Relaxed structures from a DFT study of the aqueous cleavage of the Ga-N bond of GaCl2(H2O)-NHGa(OH)2(H2O) (a cluster model of GaN) by water; 3 further explicit waters, hydrolysis

They can include metastable forms and fragments. Learned potentials proposed many of the starting structures.

The reactants' complex (2 Cl, 2 Ga, 15 H, 1 N and 8 O atoms, singlet), relaxed in B3LYP-D4 in a continuum of water:
28
pbc="F F F"
O -1.298 2.622 0.535
Ga -0.704 0.935 0.985
O 1.214 1.031 0.8
O -1.062 0.183 2.622
N -1.525 -0.207 -0.384
Ga -0.681 -1.758 -1.232
O 1.137 -1.477 -1.409
Cl -1.124 -3.554 0.016
Cl -1.627 -2.036 -3.225
O 1.618 1.217 -1.75
O -0.741 2.596 -2.156
O 0.225 -2.215 2.762
O 2.231 -1.319 1.108
H -0.869 3.322 1.05
H 1.673 0.144 1.018
H -0.81 0.757 3.361
H -0.271 -2.77 2.137
H -2.417 -0.535 0.007
H 1.541 -2.106 -2.027
H 1.436 0.25 -1.826
H 0.784 1.677 -2.013
H 1.456 1.211 -0.175
H -1.791 0.43 -1.145
H -0.966 2.749 -1.203
H -0.269 -1.354 2.767
H -0.642 3.478 -2.545
H 1.571 -1.73 1.721
H 1.912 -1.543 0.2

The products' complex (2 Cl, 2 Ga, 15 H, 1 N and 8 O atoms, singlet), relaxed in B3LYP-D4 in a continuum of water:
28
pbc="F F F"
O -2.621 1.827 -0.441
Ga -1.02 1.494 0.398
O -1.13 -0.237 1.223
O -0.458 2.717 1.629
N 0.259 1.23 -1.089
Ga 2.591 -0.173 1.741
O 2.413 -0.322 -0.097
Cl 2.765 1.98 2.336
Cl 4.38 -1.258 2.489
O -2.735 -0.145 -2.32
O -1.559 -1.976 -0.629
O 1.027 -0.907 2.411
O 1.072 -2.399 -1.22
H -3.37 1.885 0.171
H -0.276 -0.507 1.725
H 0.459 2.544 1.905
H 0.587 2.121 -1.476
H 1.094 0.692 -0.768
H 3.238 -0.135 -0.57
H -1.322 -0.972 0.535
H -2.814 0.595 -1.665
H -3.643 -0.353 -2.587
H -0.175 0.705 -1.855
H -1.977 -1.398 -1.313
H 0.956 -0.828 3.375
H -0.632 -2.142 -0.936
H 1.589 -1.656 -0.813
H 1.302 -2.38 -2.161
